Computed values

According to r2SCAN, Al8Mo11ReN24 [C2] has a density of 7.01 g/cc, a ΔE vs. competing phases of 29 meV per atom, an atomization energy per atom of 5.76 eV atom⁻¹ and an electronic density of states at the Fermi level N(E_F) of 0.10 per eV per atom.